{"compound": "a Si dangling bond (backed by two Si and one O) near the interface of HfO2/SiO2 on Si(001) (model 2)", "system": "0.5 Å into the Si from interface 4, the lower (001) face of Si against SiO2, total charge -1, reaction: Si-H → H in one of that atom's back bonds", "method": "r2SCAN", "remark": "one path at one site in one model; a carrier stays in the bands, so the reacting atoms have another charge; the same calculation in HSE06 missed its lab check", "forward barrier [eV]": 1.96, "reverse barrier [eV]": 0.10, "reaction energy (final less initial state) [eV]": 1.86}
{"compound": "a regular Si-O bond near the interface of monoclinic HfO2(001) on amorphous SiO2", "system": "0.6 Å into the amorphous SiO2 from interface 2, total charge 0, reaction: Si-O + H2 → Si-H + H-O", "method": "RPBE", "remark": "one path at one site in one model; the bonds that change differ from those named; not checked against measurements", "forward barrier [eV]": 2.94, "reverse barrier [eV]": 0.86, "reaction energy (final less initial state) [eV]": 2.08}
{"compound": "dangling bond of Si3≡C• type near the SiO₂ interface with both polar faces of 4H-SiC (model 4)", "system": "0.7 Å into the 4H-SiC from interface 2, the C face, (000-1), of 4H-SiC against SiO2, total charge 0, reaction: C• + H2 → C-H + H", "method": "RPBE", "remark": "one path at one site in one model; the same calculation in HSE06 missed its lab check", "forward barrier [eV]": 0.45, "reverse barrier [eV]": 0.21, "reaction energy (final less initial state) [eV]": 0.24}
{"compound": "SiO₂ on Si₀.₇₅Ge₀.₂₅(001) with the in-plane lattice parameter of the Si₀.₇₅Ge₀.₂₅ fixed to that of Si", "system": "Si dangling bond (backed by two Si and one Ge, a model of the Pb1 centre) near the interface, 1.0 Å into the Si0.75Ge0.25 from interface 1, total charge 0, reaction: Si• + NH3 → Si-NH2 + H", "method": "r2SCAN", "remark": "one path at one site in one model; the bonds that change differ from those named; the released atom ends up bonded, not free; not checked against measurements", "forward barrier [eV]": 1.69}
{"compound": "O₂Si-back-bonded Si dangling bond near the SiO₂/Si(110) interface", "system": "1.4 Å into the amorphous SiO2 from interface 1, total charge 0, reaction: Si-H + NH3 → Si-NH2 + H2", "method": "r2SCAN", "remark": "one path at one site in one model; an end point may not be fully relaxed; more than one step, with one saddle converged; the path dips below its start; not checked against measurements", "forward barrier [eV]": 0.84}
{"compound": "three-coordinated Si defect (2 × Si, 1 × O neighbors) near the interface of Si(001) with HfO₂", "system": "0.6 Å into the Si from interface 2, the lower (001) face of Si against HfO2, total charge 0, reaction: Si-H + H2O → Si-OH + H2", "method": "HSE06", "remark": "one path at one site in one model; more than one step, with one saddle converged; not checked against measurements", "forward barrier [eV]": 1.71, "reverse barrier [eV]": 2.49}
{"compound": "threefold-coordinated Ga with a dangling bond, bonded to two As and one O, near the interface of Al₂O₃ on the cation-terminated In₀.₅Ga₀.₅As(001) surface", "system": "0.5 Å into the In0.5Ga0.5As from interface 1, the upper cation-terminated (001) face of In0.5Ga0.5As against Al2O3, total charge 0, reaction: Ga-H + H2O → Ga-OH + H2", "method": "RPBE", "remark": "one path at one site in one model; not checked against measurements", "forward barrier [eV]": 1.08}
{"compound": "vacant oxygen site near the boundary between amorphous SiO₂ and the (-201) face of β-phase Ga₂O₃", "system": "1.2 Å into the β-Ga2O3 from interface 2, total charge +1, reaction: H in the O vacancy → the vacancy + H on a nearby anion", "method": "r2SCAN", "remark": "one path at one site in one model; may include a change elsewhere in the stack; not checked against measurements", "forward barrier [eV]": 2.14, "reverse barrier [eV]": 0.53, "reaction energy (final less initial state) [eV]": 1.61}